Computed values

Formula, Space group, System, Functional, Remark, Result
Ru2Si, Pnma, Ru self-interstitial, r2SCAN meta-GGA, not checked against measurements; its lowest form is Ru on Si's site plus Si interstitial; a lower path may exist, migration volume (along a) 2.7 Å³; Vineyard attempt frequency (along a) 16 THz; magnitude of the saddle's imaginary frequency (along a) 1.8 THz
NbAs, I41md, "suspended (001)-oriented film, 1.77 nm in thickness,, asymmetric slab of 12 atomic layers, ordered H adlayer (8.3 atoms/nm²) on the Nb-terminated top surface, 300 K, transport along the lower-conductivity in-plane <100> direction", PBEsol + non-self-consistent spin-orbit coupling on rescaled r²SCAN geometries, not checked against measurements; functionals differ widely on its moments, ballistic conductance per width 6.60 G₀/nm; ballistic conductance per cross-sectional area 0.292 ×10¹⁵ S/m²; ratio to the bulk's ballistic conductance per area 6.29; ratio to the bulk's conductivity (at the same constant relaxation time) 4.49
vacuum-separated Hf0.5Zr0.5O2 (101) slab containing 3 cation planes and constructed from the tetragonal structure (space group P42/nmc), -, "hkl for a 3.6 × 3.6 × 5.2 Å cell, Hf/Zr planes alternating, 4 × (O → 2 F) per face per 45 Å²", r²SCAN+rVV10, "not checked against measurements; the film left that phase as it relaxed, and what it became depends on the search; the phase may yet survive in DFT", mean bond length of F bound to 1 cation (at the face with the higher vacuum level) 1.89 Å; mean Bader charge of F bound to 1 cation (at the face with the higher vacuum level) -0.65 e; mean bond length of F bound to 2 cations (at the face with the higher vacuum level) 2.16 Å; mean Bader charge of F bound to 2 cations (at the face with the higher vacuum level) -0.73 e; mean bond length of F bound to 3 cations (at the face with the higher vacuum level) 2.22 Å; mean Bader charge of F bound to 3 cations (at the face with the higher vacuum level) -0.78 e
elementary step cyclo[C(C(C)(CH2))CH(O)CHC(C)CHCH]* + O* -> cyclo[C(C(C)(CH2))CH(O)CC(C)CHCH]* + OH* on the Ru(0001) surface, -, -, harmonic transition-state theory on optB88-vdW//rev-vdW-DF2, the same calculation in rev-vdW-DF2 missed its lab check on barriers, "log10 of the forward rate constant in s⁻¹ (200 °C, per site at unit coverages) -9.2; log10 of the forward rate constant in s⁻¹ (300 °C, per site at unit coverages) -5.2; log10 of the forward rate constant in s⁻¹ (400 °C, per site at unit coverages) -2.4; log10 of the backward rate constant in s⁻¹ (300 °C, per site at unit coverages) 7.7"
Co2Si, Pnma, -, optB88-vdW//rev-vdW-DF2, a lower electronic state may exist, harmonic enthalpy of formation at 298 K -0.369 eV/atom
oxygen vacancy near the a-HfO2/a-InGaZn4O7 interface, -, 0.9 Å into the a-InGaZn4O7 from interface 2, HISS, one site in one model; shallow levels aren't counted; a nearby site is lower; a lower state of another sort isn't counted; a lower structure may be missing, stable charge with the Fermi level at the VBM of amorphous InGaZn4O7 2 e; stable charge with the Fermi level at the CBM of amorphous InGaZn4O7 0.00 e
Zn vacancy with 2 added H near the amorphous Al2O3/amorphous InGaZn4O7 interface, -, 2.4 Å into the a-InGaZn4O7 from interface 1, HSE06 hybrid DFT, one site in one model; the glass itself may hold the carrier; this method missed its lab check, transition level above valence band of amorphous InGaZn4O7 (+1/0) 0.29 eV
hydroxyl-covered hexagonal La2O3(0001) (OH coverage 10.0 nm⁻²), -, "reaction O-H* + HfCl4 → O-HfCl3* + HCl, 1.20 nm² of surface per supercell", r²SCAN+rVV10, "other bonds change too; the saddle may be that of another motion; the slab has a lower form; the surface has many forms, and lower ones may exist", H-Cl distance at the transition state (a bond that the reaction forms) 1.28 Å; Hf-O distance at the transition state (a bond that the reaction forms) 2.01 Å; O-H distance at the transition state (a bond that the reaction breaks) 3.48 Å; lower bound on the transition state's imaginary frequency 147 cm-1
"adsorbed SiH2Cl2 on CoSi(100) (mixed Co/Si termination, Co precoverage 20.5 nm⁻²)", -, slab area 1.17 × 10⁻¹⁴ cm² per cell, RPBE//rev-vdW-DF2, the same calculation in rev-vdW-DF2 missed its lab check on clean surfaces; it may split as it lands, adsorption energy (negative if bound) 0.31 eV
manganese atom replacing molybdenum next to a missing selenium atom in a free-standing 2H-MoSe2 monolayer, -, -, HSE06 hybrid DFT, "such sites, shapes and spins missed their lab check", "distance from the Mn atom to its nearest neighbour, Se (charge +1) 2.42 Å; Bader charge of the Mn atom (charge +1) 0.97 e; distance from the Mn atom to its nearest neighbour, Se (charge 0) 2.43 Å; Bader charge of the Mn atom (charge 0) 0.97 e; distance from the Mn atom to its nearest neighbour, Se (charge -1) 2.43 Å; Bader charge of the Mn atom (charge -1) 0.98 e"
single Ru adatom on Mo(110) with Mg in a quarter of its top layer, -, -, r²SCAN+rVV10, the added element's arrangement is assumed, energy change on exchange with a surface atom -0.993 eV
ScCu4In, F-43m, at the r2SCAN equilibrium geometry, HSE06 hybrid DFT, -, ballistic conductance per area (across the (001) plane) 0.0484 ×10¹⁵ S/m²; ballistic conductance per area (across the (110) plane) 0.0508 ×10¹⁵ S/m²; ballistic conductance per area (across the (111) plane) 0.0512 ×10¹⁵ S/m²
"vacancy-compensated Y-doped Pca2₁ HfO2, Y on 6.25% of cation sites and vacancies on 1.56% of O sites", -, "coherently strained (111) film, +3% biaxial, disorder represented by one Hf30Y2O63 quasirandom cell, single ferroelectric domain, 1-axis long, 3-axis parallel to the fluorite-referenced polarization", r²SCAN+rVV10, not checked against measurements, piezoelectric constant e31 -3.87 C/m²; piezoelectric constant e32 -2.46 C/m²; piezoelectric constant e15 -0.60 C/m²; piezoelectric constant e24 0.63 C/m²
SiClI3 adsorbed on the (111) facet of CoSi2 with Si as the terminating layer, -, -, r²SCAN+rVV10//rev-vdW-DF2, the same calculation in rev-vdW-DF2 missed its lab check, "adsorption energy (negative if bound) -0.69 eV; formation energy (against HCl(g), SiH4(g), HI(g) and H2(g)) -3.55 eV"
Cu, Fm-3m, "cleavage through a sheet of Ti on Cu sites in the (111) plane, 4.52 Ti per nm² or 1 per 4 primitive cells of the plane, neutral cell, cut between atomic planes 2.06 Å apart", r2SCAN meta-GGA, this method missed its lab check, "change in the relaxed work of separation per Ti atom (its segregation energy from the crystal to the new surface, negative if it embrittles) -0.13 eV; relative change in the relaxed work of separation (from the pure crystal's) -2.9 %"
amorphous SiOCN with 11% H (modelled as Si40O40N18C10H14), -, "reaction Si-C + H2 → Si-H + H-C of one molecule with one Si-C bond, at one 1.98 Å bond picked for a low product, with the attacked Si bonded to 3 O and 1 C, and the leaving C to 2 H and 2 Si at angles of 101°, 102° and 140° to the bond", r²SCAN on r²SCAN+rVV10 geometries, "barely checked against measurements; the glass is a bond-switching model; other bonds change too; probably about 0.2 eV too low, to judge by coupled cluster on molecules", transition-state energy (relative to the free gas and the empty glass) 2.08 eV; activation barrier (from the molecule's lowest state beside the bond) 2.13 eV